First-principles data

| Compound | Case | Method | Remark | Activation barrier (from the adsorbed state) [eV] |
|---|---|---|---|---|
| bare Co(0001) | reaction [C2H3O2]* + CoCp2 → C5H5* + [C2H3O2]Co(C5H5)* (CoCp2 = bis(cyclopentadienyl)cobalt) at a full inhibitor layer of acetic acid (bound by AcOH → C2H3O2* + ½ H2; 6.8 per nm²), less one molecule per cell,, 1.47 nm² cell | r²SCAN+rVV10 | not checked against measurements; an unconfirmed saddle; its electronic state is in doubt | 1.08 |